We ran r²SCAN on an ordered alloy with Ge on 1 of 8 Ga sites in GaN (space group P63mc) (wurtzite structure, neutral Ga7GeN8 cell of symmetry P3m1, in tension along [0001], other stresses relaxed) (remark: run without spin, though a magnetic state lies lower at the highest stress) and found that its ε_trans along [2-1-10] at ε_axial = +11.9% is -1.9 %, its ε_trans along [2-1-10] at ε_axial = +12.5% is -2.0 %, its ε_trans along [2-1-10] at ε_axial = +13.1% is -2.0 %, its ε_trans along [2-1-10] at ε_axial = +13.8% is -2.0 %, its ε_trans along [2-1-10] at ε_axial = +14.4% is -2.0 % and its ε_trans along [2-1-10] at ε_axial = +15% is -2.0 %.
When PH3 adsorbed on clean zinc-blende ZnS(110) (adsorbed as the whole molecule, 0.82 per square nanometre) is calculated with r²SCAN+rVV10, the Bader charge on the adsorbate (net, positive for electron loss) is 0.16 e and the vacuum level shift upon adsorption is -0.67 eV.
We ran r²SCAN with a full core hole on an O atom (neighbours In at 2.16 Å (which has 6 O), In at 2.16 Å (6 O), In at 2.18 Å (6 O), In at 2.19 Å (5 O); 3.65 Å from the defect) at an O vacancy (charge +2; the missing O was bonded to 2 In and 1 Ga; nearest metals Ga at 2.1 Å, In at 2.4 Å, In at 2.4 Å, Zn at 2.9 Å and In at 3.5 Å) in amorphous phase of In-Ga-Zn-O with 10:1:1 cation stoichiometry (remark: such values missed their lab check; a learned potential made the glass) and found that its O K-edge XAS onset shift vs. the same atom in the defect-free structure is -0.20 eV and its O K-edge NEXAFS centroid shift referenced to the same atom without the defect is -0.06 eV.
When vacancy-mediated migration of Bi in ZrB2 (space group P6/mmm) (replacing zirconium, with a zirconium-site vacancy as its partner) is calculated with r²SCAN (remark: not checked against measurements; may not be converged with the cell's size), the Eb(solute–vacancy), with Eb > 0 for attraction is 0.54 eV.
We ran LDA on PBEsol geometries on randomly placed Cu atoms on Ni sites in NiSi (space group Pnma) (Ni-site fraction 12%, overall site fraction 6.2/100) and found that its N(EF) is 0.30 states/(eV atom).
When Li_i near the a-HfO2/a-In3GaZn2O8 interface (0.3 Å into the amorphous In3GaZn2O8 from interface 2, bonded to 4 O + 1 Zn at charge +1) is calculated with r²SCAN (remark: one site in one model; shallow levels aren't counted), the stable charge state q for any EF in the a-In3GaZn2O8 gap is 1 e.
We ran r²SCAN molecular dynamics on the recoil ejection of HfF from the surface of m-HfO2(-111) bearing 2.3 nm⁻² terminal and 2.3 nm⁻² bridging OH, then with F substituted for OH at 3.1 nm⁻² (single trajectory, 22.6 eV kick to the whole HfF group along the outward normal (5 Hf-O and 1 Hf-F surface bonds, Hf 1.85 Å below the topmost atom), 1.31 nm² surface cell at 0 K) (remark: may be off, as the trajectory didn't conserve energy well) and found that its polar angle of the HfF2O flight direction upon escape from the surface is 39 °, its E∥ of HfF2O as it clears the surface is 0.95 eV, its rovibrational kinetic energy of HfF2O as it clears the surface is 0.89 eV, its kinetic energy of the substrate when the HfF2O group clears the surface is 3.33 eV and its max. displacement in the slab as the HfF2O group gets clear is 2.71 angstrom.
When an I substitutional on Te in Bi3SbTe6 (space group R-3m) (ordered alloy, Wyckoff position 3a, coordinated by 6 Bi at an average distance of 3.26 Å) is calculated with r²SCAN+rVV10 with HSE06 band edges + a hydrogenic model with r²SCAN's band mass (remark: spin-orbit coupling matters here, and is left out; this method missed its lab check), the (+/0) CTL above the VBM is 0.70 eV and the (+/0) CTL below the CBM is 0.00 eV.
When a shorted capacitor of polar (Pca21) HfO2 (001) between B-ended ZrB2(0001) electrodes (8 cation planes thick, AlB2-type ZrB2 strained to fit the film, abrupt single-domain model, polarization counted from cubic fluorite) is calculated with LDA on r²SCAN+rVV10 geometries (remark: the same calculation in HSE06 missed its lab check), the n-type SBH (polarization into the interface) is 3.02 eV and the EF − EV at the interface that the polarisation points towards is 1.39 eV.
When an Au substitutional on Ti in tetragonal SrTiO3 (M_tot = 0 μ_B at q = -1, M_tot = 1 μ_B at q = -2) is calculated with DD-r²SCAN (remark: one charge is never the lowest (negative U); depends on the cell's size; may include a distortion of the host itself; such barriers missed their lab check, and real ones can be far lower), the classical e⁻ capture barrier (CCD curve crossing, q_initial = -1) is 0.01 eV, the Marcus barrier for conduction-band electron capture by the -1 charge state is 0.01 eV and the Marcus hole-capture barrier, q = -2 is 0.39 eV.
When 4H-SiC (space group P6₃mc) in which Be replaces 2.78% of the Si atoms (1.3×10²¹ cm⁻³) (periodic array of neutral dopants, hexagonal site next to 4 C, undoped r2SCAN lattice, site symmetry 3m) is calculated with r²SCAN (remark: not checked against measurements; another form is close in energy, and other methods may prefer it), the average relative lattice constant change expected on relaxing the supercell is -0.041 %, the lattice strain parallel to c on releasing the cell constraint is 0.110 %, the basal-plane strain upon cell relaxation is -0.117 %, the lattice strain Δa/a0 normalised by the number of dopant atoms per unit volume is -0.30 Å³ and the calculated lattice-strain contribution to the doping-induced band gap change is -0.012 eV.
We ran r²SCAN on cation-deficient wurtzite ZnO with 4.17% of cation sites vacant to compensate Y on 8.33% of cation sites (cell relaxed to zero stress, single Zn42Y4O48 SQS, all units switched together via the layered hexagonal phase) and found that its Ps = ΔP/2 along the c axis is 84.8 μC/cm2.